DFT results

Q: What does DFT (r2SCAN) give for the potassium interstitial in Sc$_2$O$_3$ (space group No. 167) (remark: with one Sc atom pushed out of its site, with the framework broken)?
A: The binding energy E$_b$ of one inserted K atom is -5.17 eV.

Q: What does DFT (r2SCAN) give for interstitial K in NbSiO4 (space group I41/amd) (remark: with the framework broken)?
A: The binding energy E$_b$ of one inserted K atom is -4.94 eV.

Q: What does r²SCAN+rVV10 give for interstitial K in Mg2Sn2As3P (space group C2) (remark: may include the filling of a band)?
A: The binding energy E$_b$ of one inserted K atom is -1.69 eV and the single-K insertion potential is -1.69 V.